Calculated properties

With DFT-r2SCAN, we obtain for B on Si's site next to C on N's site in beta-Si3N4 in P63/m a complex binding energy (> 0 is attractive) for B_Si⁰ + C_N¹⁺ → (B_Si-C_N)¹⁺ of 1.14 eV, a complex binding energy (> 0 is attractive) for B_Si¹⁻ + C_N¹⁺ → (B_Si-C_N)⁰ of 0.92 eV, a complex binding energy (> 0 is attractive) for B_Si¹⁻ + C_N⁰ → (B_Si-C_N)¹⁻ of 0.30 eV and a complex binding energy (> 0 is attractive) for B_Si¹⁻ + C_N¹⁻ → (B_Si-C_N)²⁻ of -0.75 eV.
Calculations on Al_Hf-Si_Hf in HfZrO₄ (HZO) in Pc, no. 7 (modeled as an ordered alloy) with DFT-HSE06 yield a complex binding energy (> 0 is attractive) for Al_Hf⁰ + Si_Hf⁰ → (Al_Hf-Si_Hf)⁰ of 0.75 eV and a complex binding energy (> 0 is attractive) for Al_Hf¹⁻ + Si_Hf⁰ → (Al_Hf-Si_Hf)¹⁻ of 0.81 eV.
With DFT-HSE06, we obtain for In_Ga-Nᵢ in α-gallium(III) nitride a complex binding energy (> 0 is attractive) for In_Ga⁰ + Nᵢ²⁺ → (In_Ga-Nᵢ)²⁺ of -0.15 eV, a complex binding energy (> 0 is attractive) for In_Ga⁰ + Nᵢ¹⁺ → (In_Ga-Nᵢ)¹⁺ of -0.24 eV and a complex binding energy (> 0 is attractive) for In_Ga⁰ + Nᵢ⁰ → (In_Ga-Nᵢ)⁰ of -0.22 eV.
Calculations on C_O-Sr_Zr in monoclinic zirconium oxide in P2₁/c, no. 14 with DFT-HSE06 (remark: C_O–Sr_Zr(+4) is lower with its parts further apart; the host may rearrange around C_O–Sr_Zr(+4); C_O–Sr_Zr(+4) may not be converged; C_O(+6) may not be converged; the host may rearrange around Sr_Zr(+2)) yield a complex binding energy (> 0 is attractive) for Fermi level at the host's own trapped hole's level of 0.21 eV.
With PBE0, we obtain for Ba_Hf-Fᵢ in monoclinic hafnium dioxide (remark: Ba_Hf–F_i can rearrange into a lower defect; F_i can rearrange into a lower defect) a complex binding energy (> 0 is attractive) for Ba_Hf²⁻ + Fᵢ¹⁻ → (Ba_Hf-Fᵢ)³⁻ of 0.54 eV.
With DFT-r2SCAN, we obtain for F_O-Mg_Si in α-quartz silicon dioxide (remark: the host may rearrange around F_O–Mg_Si(+1); the host may rearrange around Mg_Si(0)) a complex binding energy (> 0 is attractive) for F_O¹⁺ + Mg_Si⁰ → (F_O-Mg_Si)¹⁺ of 1.98 eV.
Calculations on Be on Ga's site next to Mg on Ga's site in beta-Ga2O3 in C2/m with DFT-HSE06 (remark: the host may rearrange around Be_Ga–Mg_Ga(+1)) yield a complex binding energy (> 0 is attractive) for Be_Ga¹⁺ + Mg_Ga⁰ → (Be_Ga-Mg_Ga)¹⁺ of 0.74 eV.
Calculations on Pt on Si's site next to Zn on Si's site in diamond cubic Si in Fd-3m with DFT-HSE06 yield a complex binding energy (> 0 is attractive) for p-type limit, EF = Ev of 1.53 eV, a complex binding energy (> 0 is attractive) for EF = Ev + Eg/2 of 1.71 eV, a complex binding energy (> 0 is attractive) for n-type limit, EF = Ec of 0.53 eV and a complex binding energy (> 0 is attractive) for neutral pair from neutral constituents of 1.96 eV.
Calculations on C_Al-Ca_Al in α-aluminium oxide with PBE0 yield a complex binding energy (> 0 is attractive) for C_Al²⁺ + Ca_Al¹⁺ → (C_Al-Ca_Al)³⁺ of 0.71 eV, a complex binding energy (> 0 is attractive) for C_Al¹⁺ + Ca_Al⁰ → (C_Al-Ca_Al)¹⁺ of 1.17 eV, a complex binding energy (> 0 is attractive) for C_Al¹⁺ + Ca_Al¹⁻ → (C_Al-Ca_Al)⁰ of 1.12 eV, a complex binding energy (> 0 is attractive) for C_Al⁰ + Ca_Al¹⁻ → (C_Al-Ca_Al)¹⁻ of 0.61 eV and a complex binding energy (> 0 is attractive) for C_Al¹⁻ + Ca_Al¹⁻ → (C_Al-Ca_Al)²⁻ of 0.25 eV.
Calculations on Sn on Zn's site next to a vacancy of Zn in wurtzite ZnO in P63mc with PBE0 yield a complex binding energy (> 0 is attractive) for Sn_Zn²⁺ + V_Zn⁰ → (Sn_Zn-V_Zn)²⁺ of 0.92 eV, a complex binding energy (> 0 is attractive) for Sn_Zn²⁺ + V_Zn¹⁻ → (Sn_Zn-V_Zn)¹⁺ of 1.59 eV and a complex binding energy (> 0 is attractive) for Sn_Zn²⁺ + V_Zn²⁻ → (Sn_Zn-V_Zn)⁰ of 2.21 eV.
Calculations on Ti_Si-Cᵢ in 4H-silicon carbide in P6₃mc, no. 186 with DFT-r2SCAN yield a complex binding energy (> 0 is attractive) for Ti_Si⁰ + Cᵢ²⁺ → (Ti_Si-Cᵢ)²⁺ of 0.89 eV, a complex binding energy (> 0 is attractive) for Ti_Si⁰ + Cᵢ⁰ → (Ti_Si-Cᵢ)⁰ of 1.33 eV, a complex binding energy (> 0 is attractive) for Ti_Si⁰ + Cᵢ¹⁻ → (Ti_Si-Cᵢ)¹⁻ of 1.67 eV and a complex binding energy (> 0 is attractive) for Ti_Si⁰ + Cᵢ²⁻ → (Ti_Si-Cᵢ)²⁻ of 1.75 eV.
Calculations on Mg_Al-O_N in wurtzite aluminum nitride in P6₃mc, no. 186 with DFT-HSE06 yield a complex binding energy (> 0 is attractive) for Mg_Al⁰ + O_N¹⁺ → (Mg_Al-O_N)¹⁺ of 0.58 eV and a complex binding energy (> 0 is attractive) for Mg_Al¹⁻ + O_N¹⁺ → (Mg_Al-O_N)⁰ of 1.15 eV.